DFT results

crystal & symmetry & system & functional & remark & result \\
\hline
phosphorus substituted for titanium at the coherent interface between C54-phase TiSi$_2$(001) and oxygen-terminated alpha-quartz SiO$_2$(0001) & - & most stable site, one solute atom per 0.59 nm², matched at 1:1 surface cells, rotated by 0.1°, SiO2 strained by -2.9% and -3.4%, with a the shortest axis and c the longest & r²SCAN & an idealized interface, with no sites tried inside the SiO2 & minimum P-Si distance from the solute 2.20 Å; minimum P-Ti distance from the solute 2.72 Å; minimum P-O distance from the solute 2.91 Å; net Bader charge of the P solute -1.66 e; site volume of the P solute from Voronoi tessellation 17.6 Å³ \\
wurtzite-type AlN with magnesium substituted on 16.7% and hafnium on 16.7% of the cation sites & - & unstressed, disorder represented by a single Al$_{32}$Mg$_8$Hf$_8$N$_{48}$ quasirandom cell & r2SCAN+rVV10 & - & average QTAIM atomic charge of Al 2.49 e; average QTAIM atomic charge of Mg 1.69 e; average QTAIM atomic charge of Hf 2.32 e; average QTAIM atomic charge of N -2.33 e \\
amorphous InGaZnO4 of low density (5.53 g/cm³) & - & In atom (bonded to 6 O; 3.85 Å from the defect) at an O vacancy holding one H (charge -1; as H on metal; the missing O was bonded to 1 In and 2 Ga; nearest metals Ga at 1.6 Å, In at 2.3 Å, Ga at 2.6 Å, Zn at 3.5 Å and Ga at 3.5 Å) & r²SCAN & such values missed their lab check, which had only other elements; a learned potential made the glass; metals trap two of the electrons, and in HSE06 such forms are almost never as stable as charge +1; includes a lasting rearrangement of the glass & quadrupole coupling constant C_Q of ¹¹⁵In -84 MHz; EFG asymmetry parameter η 0.39 \\
ferroelectric lithium tantalate & - & fluorine at an interstitial site & DD-RSH-CAM & - & r$_{min}$(F–Li), charge state q = -1 1.78 Å \\
ZrO2 & P42/nmc & C on Zr's site, in the growth that favours it most, with chemical potentials relative to the elements of -1.89 eV for C and -8.96 eV for Zr & r2SCAN with HSE06 band edges & not checked against measurements & formation energy at the VBM for charge state -2 11.53 eV; formation energy at the VBM for charge state -3 16.15 eV; energy of defect formation with the Fermi level at the gap centre 2.34 eV \\
amorphous multicomponent oxide with In, Ga and Zn cations in a mole ratio of 3:1:1 & - & O atom (neighbours Ga at 1.87 Å (which has 4 O), In at 2.20 Å (5 O), In at 2.26 Å (3 O), In at 2.43 Å (6 O); 3.08 Å from the defect) at an O vacancy (charge 0; the missing O was bonded to 2 In and 1 Zn; nearest metals In at 1.3 Å, In at 2.2 Å, Zn at 2.8 Å, Ga at 3.2 Å and In at 3.5 Å), 1 eV broadening, energies calibrated against the measured ZnO peak & r2SCAN with half a core hole & not checked against measurements; a learned potential made the glass; includes a lasting rearrangement of the glass & cross section at the 1st of 3 maxima in the O K-edge NEXAFS spectrum 1.11 Mb; X-ray absorption cross-section σ at the 2nd of 3 O K-edge peaks 1.15 Mb; O K-edge NEXAFS cross section at the 3rd of 3 maxima 0.57 Mb \\
free pair of neutral beryllium and lutetium atoms & - & lowest electronic state found, head-on collision, vs. center-of-mass energy & scalar-relativistic CCSD(T) & not checked against measurements & classical turning point at 1 eV 2.020 Å; classical turning point at 30 eV 1.064 Å; classical turning point at 100 eV 0.794 Å; classical turning point at 300 eV 0.572 Å; classical turning point at 1000 eV 0.3811 Å; classical turning point at 3000 eV 0.2441 Å \\
β-phase Si$_3$N$_4$ (0001) surface with areal densities of 6.0 NH$_2$/nm² and 6.0 NH/nm² & - & band of the antisymmetric N-H stretch of hydrogen-bonded NH2 bonded to Si (the lower in wavenumber of 2 such; 3 modes per cell) at the reacting site after the step N-MoF5* + NH3 → N-MoF4(NH2)* + HF (earlier: MoF6 binds at N-H and loses F as HF; one surface proton had also moved), supercell cross-section 1.5 nm² & GGA-PBEsol & such values missed their lab check in r2SCAN+rVV10; the product may have lower forms & intensity-weighted centroid of the harmonic frequencies 3455 1/cm \\
amorphous In-Ga oxide (In:Ga = 2:1) & - & O atom (bonded to 1 In and 2 Ga at 1.83 to 2.17 Å), defect-free, quenched sample 1 & HSE06 on r2SCAN geometries & such values missed their lab check; a learned potential made the glass & C_Q(¹⁷O) 6.06 MHz \\
h-BN & P63/mmc & interstitial Mg & HSE & a lower state may be missing; the carriers may be the host's own; the host's gap may be too narrow; this method missed its lab check & trap level E$_t$ − E$_v$ (+/2+) 3.88 eV; trap depth E$_c$ − E$_t$ (+/2+) 1.64 eV; trap level E$_t$ − E$_v$ (0/+) 4.41 eV; trap depth E$_c$ − E$_t$ (0/+) 1.11 eV \\
one Mo atom on free-standing monolayer GaSe with one Se vacancy in the upper face & - & where it lands from above & r2SCAN+rVV10 & this method missed its lab check & atom height above the monolayer mid-plane 2.78 Å \\
N2O adsorbed on α-quartz SiO2(0001) with 9.7 geminal silanols per nm² & - & coverage 0.70 per nm², intact & RPBE-D3//r2SCAN+rVV10 & the same calculation in r2SCAN+rVV10 missed its lab check & ΔE$_{ads}$ (negative means binding) -0.17 eV \\
CH$_3$C(CH)OH* → CH$_3$C(C)OH* + H* on Ir(211) & - & - & harmonic transition-state theory on r2SCAN+rVV10//rev-vdW-DF2 & the same calculation in rev-vdW-DF2 missed its lab check on barriers & log10 of the forward rate constant in s⁻¹ at 200 °C 6.6; log10 of the forward rate constant in s⁻¹ at 300 °C 7.7; log10 of the forward rate constant in s⁻¹ at 400 °C 8.4; base-10 logarithm of the per-site reverse rate constant in s⁻¹ at 300 °C and unit coverages 3.5 \\
short-circuited LaNiO$_3$(001)/HfO$_2$(001)/LaNiO$_3$(001) capacitor with a polar Pca2_1 film and LaO-terminated electrodes & - & 8 cation planes thick, cubic perovskite LaNiO3 strained to fit the film, abrupt single-domain model, polarization counted from cubic fluorite, planes counted from the interface that the polarization points away from & r2SCAN+rVV10 & not checked against measurements; the electrode is strained by up to 6.6%; an electrode reconstructed & DOS at the Fermi level in cation layer 1 0.0048 per eV per cation; DOS at the Fermi level in cation layer 2 0.00036 per eV per cation; DOS at the Fermi level in cation layer 3 2.3e-05 per eV per cation; DOS at the Fermi level in cation layer 4 1.9e-06 per eV per cation; DOS at the Fermi level in cation layer 5 4.5e-07 per eV per cation; DOS at the Fermi level in cation layer 6 5.1e-06 per eV per cation \\
tetragonal P42/nmc ZrO$_2$ with Lu substituting 6.25% of the cation sites and charge-compensating vacancies on 1.56% of the O sites & - & unstressed, disorder represented by a single Zr$_{30}$Lu$_2$O$_{63}$ quasirandom cell & GGA-PBEsol & not checked against measurements & pseudocubic lattice parameter, shortest axis 5.079 Å; intermediate edge length of the pseudocubic cell 5.083 Å; longest pseudocubic lattice parameter 5.156 Å \\
one N atom replacing one Al atom 5.3 Å under the Al-terminated (110) face of Al$_3$Ta & - & off-site relaxation of N & RPBE on rescaled rev-vdW-DF2 geometries & the same calculation in rev-vdW-DF2 missed its lab check on pure metals & substitutional impurity formation energy (μ_N set by gaseous NH$_3$ minus 3/2 H$_2$, μ_Al by bulk solid Al) 2.75 eV \\